Task: estimate the PBEsol result for a (10-10)-oriented surface of SiC (carborundum) (space group P6_3/mmc, No. 194) (9.9 Å film).
Answer: nearest-neighbor distance averaged over all atoms 1.994 angstrom, slab thickness between the outermost nuclei 8.862 angstrom and shortest interatomic distance 1.959 angstrom

Task: estimate the PBEsol result for the (001) surface of bcc Fe (space group Im-3m) (7.0 Å film).
Answer: nearest-neighbor distance averaged over all atoms 2.417 angstrom, slab thickness between the outermost nuclei 5.596 angstrom and shortest interatomic distance 2.411 angstrom